DFT results

[DFT (r2SCAN)] TiFe6Al6 (space group Immm): heat of formation = -0.29 eV/atom
[DFT (r2SCAN)] CuRhLaSi2 (space group I-4m2): absorption cross section per unit volume of a small sphere in water from 400 to 700 nm = 21 μm²/μm³, absorption cross section per unit volume of a small sphere in water from 700 to 1350 nm = 7.6 μm²/μm³
[DFT (r2SCAN)] Zn3Pt12Ni (space group P4/mmm): unsigned on-site spin magnetic moment (Ni, w/ SOC) = 0.96 μB
[r²SCAN+rVV10] ZrSeS (space group P21/m): effective mass of electrons at an angle of 9° to the normal of the (100) plane = 0.50 mₑ, effective mass of electrons along the crystallographic b axis = 0.64 mₑ, electron effective mass at 9° from the c axis = 2.0 mₑ
[r²SCAN+rVV10] W2TeSe3 (space group Pm): average atomic basin volume of tungsten from Bader analysis = 14.4 Å³, average atomic basin volume of tellurium from Bader analysis = 30.9 Å³, average atomic basin volume of selenium from Bader analysis = 25.8 Å³
[r²SCAN+U] pyrochlore V2Tm2O7: ⟨q_Bader⟩(Tm) = 2.24 e, ⟨q_Bader⟩(V) = 2.26 e, ⟨q_Bader⟩(O) = -1.28 e
[DFT (r2SCAN)] ZnRh3Mg4 (space group I4/mmm): Zn quadrupolar coupling constant CQ (absolute value) = 7.10 MHz, frequency of the uppermost Zn NQR line = 2.13 MHz
[DFT (r2SCAN)] GaBa3Sb2O9 (space group P-3m1): T_vis of a 10 nm film = 94 %, width of the energy range where the principal components of Re ε differ in sign = 0.56 eV, mean imaginary dielectric constant ε₂ due to interband transitions at wavelengths of 800 to 2500 nm = 1.7
[DFT (r2SCAN)] GaMgCa2N (space group P4/mmm): Im ε_inter at ħω = 3 eV = 9.0, Im ε_inter at ħω = 5 eV = 3.9
[DFT (r2SCAN)] Sn3Au4CaBa2 (space group P-4m2): ⟨q_Bader⟩(Ba) = 1.30 e, ⟨q_Bader⟩(Ca) = 1.36 e, ⟨q_Bader⟩(Au) = -1.07 e, ⟨q_Bader⟩(Sn) = 0.11 e
[DFT (r2SCAN)] Au2MgSrGe (space group Imm2): Sr-site Vzz = 3.40 ×10²¹ V/m², ηQ(Sr) = 0.04, Sr quadrupolar coupling constant CQ (absolute value) = 25.1 MHz, frequency of the uppermost Sr NQR line = 4.18 MHz, Mg-site Vzz = 0.41 ×10²¹ V/m², ηQ(Mg) = 0.70
[r²SCAN+U] VTiO4 (space group Pm): hull distance = 28 meV per atom, mass density = 3.99 g/cc
[DFT (r2SCAN)] In6NbTi5 (space group Immm): elastic tensor component C11 = 150 GPa, elastic tensor component C12 = 70.4 GPa, elastic tensor component C13 = 87.0 GPa, elastic tensor component C22 = 150 GPa, elastic tensor component C23 = 68.5 GPa, elastic tensor component C33 = 152 GPa
[r²SCAN + SOC] Zn2SiTe4 (space group I-42m): valence-band spin-splitting energy = 0.00 meV, k-linear spin-splitting coefficient of the valence band = 0.10 eV Å, CB spin splitting = 2 meV, k-linear conduction-band spin-splitting coefficient = 0.09 eV Å
[r²SCAN+rVV10 shifted to the HSE06 gap] C13H8BrClFNO (space group P-1): computed energy difference ΔE (absorption onset minus band gap) = 0.05 eV, lowest photon energy with direct absorption coefficient α_dir ≥ 10 μm⁻¹ = 3.04 eV, direct contribution to the absorption coefficient at 589 nm = 0.00 per μm, ideal solar cell efficiency for a 0.5 μm thick absorber with direct absorption only = 3.9 %
[DFT (r2SCAN)] AlTa6Ge (space group Pm-3): Ta 5d partial density of states at the Fermi level per eV per Ta atom = 1.46, Al 3p partial density of states at the Fermi level per eV per Al atom = 0.48, Ge 4s partial density of states at the Fermi level per eV per Ge atom = 0.042, Ge 4p partial density of states at the Fermi level per eV per Ge atom = 0.24
[DFT (r2SCAN)] Pr3Sb5O12 (space group I-43m) (remark: 4f levels left out): hull distance = 0.0 meV per atom, mass density = 5.92 g/cc, ΔHf (incl. SOC) = -2.312 eV/atom
[DFT (r2SCAN)] In4AgPtSr2 (space group Amm2): R(450 nm) = 56 %, R(550 nm) = 55 %, R(633 nm) = 54 %, R(650 nm) = 53 %
[r²SCAN+U] TlBa2FeO5 (space group Cmc21): electron effective mass mn* (density of states) = 0.48 mₑ, effective density of states in the conduction band at 300 K = 8.2e+18 cm^-3, energy of the next same-spin conduction band above the lowest conduction band = 0.65 eV, hole effective mass mh* = 14 mₑ, hole DOS mass mdh = 19 mₑ, valence band effective density of states Nv at 300 K = 2.1e+21 cm^-3
[DFT (r2SCAN)] FeHf2Sb (space group P2_1/m): elastic tensor component C44 = 95.6 GPa, elastic tensor component C55 = 56.6 GPa, elastic tensor component C66 = 81.7 GPa, elastic tensor component C15 = -23.0 GPa, elastic tensor component C25 = 4.5 GPa, elastic tensor component C35 = -8.4 GPa
[DFT (r2SCAN)] IrYb2Ge2 (space group C2/m): mean imaginary dielectric constant ε₂ due to interband transitions at wavelengths of 800 to 2500 nm = 28
[r²SCAN+rVV10] Ag2K2Te3 (space group Cmcm): interband threshold energy Eib = 0.41 eV, absorptance averaged over the solar spectrum in the opaque limit = 75 %, T_vis of a 10 nm film = 67 %, width of the energy range where the principal components of Re ε differ in sign = 0.00 eV, mean imaginary dielectric constant ε₂ due to interband transitions at wavelengths of 800 to 2500 nm = 2.7
[DFT (r2SCAN)] AuPt2Mg (space group I4/mmm): absorption cross section per unit volume of a small sphere in water from 400 to 700 nm = 19 μm²/μm³, absorption cross section per unit volume of a small sphere in water from 700 to 1350 nm = 4.6 μm²/μm³
[r²SCAN+U] Co6Zn2Sr12O25 (space group C2/m): dNN(Co–O) = 1.85 angstrom, dNN(Zn–O) = 1.94 angstrom, dNN(Sr–O) = 2.43 angstrom
[r²SCAN+U] Cr2Ba3O8 (space group C2): mh* (5° from a) = 4.8 mₑ, effective mass of holes in the b direction = 8.0 mₑ, m* of holes at 5° from the normal to (001) = 13 mₑ
[DFT (r2SCAN)] Gd2LuSbO7 (space group Imma): average atomic basin volume of gadolinium from Bader analysis = 14.7 Å³, average atomic basin volume of lutetium from Bader analysis = 11.8 Å³, average atomic basin volume of antimony from Bader analysis = 8.9 Å³, average atomic basin volume of oxygen from Bader analysis = 13.9 Å³
[DFT (r2SCAN)] Dy2TbK3O6 (space group C2/m): volume = 16.1 Å³/atom
[DFT (r2SCAN)] EuRbPO4 (space group Pnma): Eu quadrupolar coupling constant CQ (absolute value) = 262 MHz, frequency of the uppermost Eu NQR line = 74.5 MHz, P-site Vzz = -0.46 ×10²¹ V/m², ηQ(P) = 0.32
[r²SCAN+U] Mn2WO5 (space group C2/c): largest on-site spin moment (sphere-integrated) = 4.07 μB, avg. spin splitting (VBM − 1 eV to VBM) = 0.079 eV, avg. spin splitting (CBM to CBM + 1 eV) = 0.038 eV
[DFT (r2SCAN)] AlIn2Au8 (space group Immm): free-carrier plasma frequency = 6.66 eV, vF,rms = 10.7 ×10⁵ m/s, ρ0 × λ = 12.5 ×10⁻¹⁶ Ω m², minimum unscreened plasma frequency = 5.66 eV, maximum plasma energy ħω_p = 7.53 eV, product of resistivity and electron mean free path along the most favourable axis = 10.3 ×10⁻¹⁶ Ω m²
[DFT (r2SCAN)] BiIn2RuO8 (space group Cmmm): Bi-site Vzz = 39.5 ×10²¹ V/m², ηQ(Bi) = 0.46, Bi quadrupolar coupling constant CQ (absolute value) = 403 MHz, frequency of the uppermost Bi NQR line = 65.9 MHz, In-site Vzz = -3.75 ×10²¹ V/m², ηQ(In) = 0.01
[DFT (r2SCAN)] SrPd2AlSn (space group P4/nmm): average atomic basin volume of strontium from Bader analysis = 19.0 Å³, average atomic basin volume of palladium from Bader analysis = 27.1 Å³, average atomic basin volume of aluminum from Bader analysis = 11.5 Å³, average atomic basin volume of tin from Bader analysis = 23.9 Å³